Simulation summary

- monoclinic HfO2(001) slab supported on non-crystalline SiO2, Hf atom (bonded to 8 O at 2.02 to 2.52 Å; 2.3 Å from the defect's centre; 1.1 Å into the monoclinic HfO2 from the interface) at an O vacancy (charge +2; 1.8 Å into the monoclinic HfO2 from the interface) in a stack: HSE06 hybrid DFT (remark: one small model of the interface; atoms move off their sites) IAO partial charge on Hf in the ground state 1.67 e
- HfO2 film on the In-terminated InP(001) substrate, Hf atom (bonded to 6 O at 2.01 to 2.25 Å; 1.8 Å into the amorphous HfO2 from the interface) in a stack: HSE06 hybrid DFT (remark: one small model of the interface) IAO partial charge on Hf in the ground state 1.57 e
- Hf0.5Zr0.5O2/SiO2/Si(001), Hf atom (bonded to 5 O at 1.96 to 2.17 Å; 0.7 Å into the amorphous SiO2 from the SiO2/Hf0.5Zr0.5O2 interface nearest the channel's upper face) in a stack: HSE06 hybrid DFT (remark: one small model of the interface) IAO partial charge on Hf in the ground state 1.69 e
- a-HfO2-coated a-InGaZn4O7, Hf atom (bonded to 7 O at 2.05 to 2.31 Å; 0.5 Å into the amorphous HfO2 from the interface) in a stack: HSE06 hybrid DFT (remark: one small model of the interface) IAO partial charge on Hf in the ground state 1.52 e
- a-HfO2/ML-WSe2, Hf atom (bonded to 5 O at 1.96 to 2.18 Å; 1.6 Å into the amorphous HfO2 from the interface) in a stack: HSE06 on HSE06+D3(BJ) geometries (remark: one small model of the interface) IAO partial charge on Hf in the ground state 1.53 e
- amorphous HfO2 on amorphous In2O3, Hf atom (bonded to 6 O at 2.02 to 2.25 Å; 0.6 Å into the amorphous HfO2 from the interface) in a stack: HSE06 hybrid DFT (remark: one small model of the interface) IAO partial charge on Hf in the ground state 1.65 e
- HfO2/Si(001) stack, Hf atom (bonded to 8 O at 2.03 to 2.81 Å; 3.0 Å into the amorphous HfO2 from the interface) in a stack: HSE06 hybrid DFT (remark: one small model of the interface) IAO partial charge on Hf in the ground state 1.54 e
- HfO2/SiO2 on Si(110), Hf atom (bonded to 6 O at 1.94 to 2.21 Å; 0.4 Å into the amorphous SiO2 from the SiO2/HfO2 interface nearest the channel's upper face) in a stack: HSE06 hybrid DFT (remark: one small model of the interface) IAO partial charge on Hf in the ground state 1.65 e
- HfO2 on Ga-terminated GaAs(001), Hf atom (bonded to 7 O at 1.99 to 2.83 Å; 2.9 Å into the amorphous HfO2 from the interface) in a stack: HSE06 hybrid DFT (remark: one small model of the interface) IAO partial charge on Hf in the ground state 1.51 e
- HfO2-on-GaN heterostructure with (0001) substrate orientation, Hf atom (bonded to 6 O at 2.00 to 2.20 Å; 1.9 Å into the amorphous HfO2 from the interface at the Ga face (0001) of GaN) in a stack: HSE06 hybrid DFT (remark: one small model of the interface) IAO partial charge on Hf in the ground state 1.56 e
- a-La2O3-coated a-HfO2, Hf atom (bonded to 7 O at 1.94 to 2.76 Å; 0.8 Å into the amorphous HfO2 from the interface) in a stack: HSE06 hybrid DFT (remark: one small model of the interface) IAO partial charge on Hf in the ground state 1.51 e
- a-HfO2-coated a-InGa3Zn2O8, Hf atom (bonded to 6 O at 2.02 to 2.29 Å; 2.2 Å from the defect's centre; 5.0 Å into the amorphous HfO2 from the interface) at an O vacancy (charge +2; 5.8 Å into the amorphous HfO2 from the interface) in a stack: HSE06 hybrid DFT (remark: one small model of the interface) IAO partial charge on Hf in the ground state 1.54 e
- a-HfO2/ML-MoS2, Hf atom (bonded to 6 O at 2.02 to 2.46 Å; 2.1 Å from the defect's centre; 2.0 Å into the amorphous HfO2 from the interface) at an O dangling bond (backed by one Hf) (charge -1; 2.0 Å into the amorphous HfO2 from the interface) in a stack: HSE06 on HSE06+D3(BJ) geometries (remark: one small model of the interface) IAO partial charge on Hf in the ground state 1.57 e
- HfO2/Ge(001) stack, Hf atom (bonded to 6 O at 1.95 to 2.63 Å; 2.8 Å into the amorphous HfO2 from the interface) in a stack: HSE06 hybrid DFT (remark: one small model of the interface) IAO partial charge on Hf in the ground state 1.52 e
- HfO2 film on the In-terminated InAs(001) substrate, Hf atom (bonded to 6 O at 2.03 to 2.20 Å; 1.7 Å into the amorphous HfO2 from the interface) in a stack: HSE06 hybrid DFT (remark: one small model of the interface) IAO partial charge on Hf in the ground state 1.58 e
- interface model of orthorhombic Hf0.5Zr0.5O2(100) on a-SiO2, Hf atom (bonded to 6 O at 2.05 to 2.10 Å; 2.2 Å from the defect's centre; 4.1 Å into the orthorhombic Hf0.5Zr0.5O2 from the interface) at an O vacancy (charge +2; 5.7 Å into the orthorhombic Hf0.5Zr0.5O2 from the interface) in a stack: HSE06 hybrid DFT (remark: one small model of the interface; the alloy is an ordered stand-in; atoms move off their sites; the defect has rebonded away from its first site) IAO partial charge on Hf in the ground state 1.51 e
- amorphous HfO2 on amorphous In3GaZn2O8, Hf atom (bonded to 7 O at 2.05 to 2.37 Å; 5.8 Å into the amorphous HfO2 from the interface) in a stack: HSE06 hybrid DFT (remark: one small model of the interface) IAO partial charge on Hf in the ground state 1.53 e
- a-HfO2-coated a-Al2O3, Hf atom (bonded to 1 H at 1.98 Å and 6 O at 2.03 to 2.30 Å; bonded to the added H; 5.7 Å into the amorphous HfO2 from the interface) at interstitial H (charge -1; 4.2 Å into the amorphous HfO2 from the interface) in a stack: HSE06 hybrid DFT (remark: one small model of the interface; includes a wider rearrangement of the stack) IAO partial charge on Hf in the ground state 1.42 e